{"compound": "tetragonal indium arsenide (InAs)", "space_group": "P42/mnm", "system": "(001) surface plane, 4.3 Å film", "method": "hybrid DFT (HSE06)", "calculated band gap [eV]": 2.31, "observed": "bulk InAs (zinc blende, F-43m): band gap 0.36 eV"}
{"compound": "rhombohedral Bi2Au3K2Fr", "space_group": "R-3m", "method": "hybrid DFT (HSE06)", "calculated band gap [eV]": 1.38}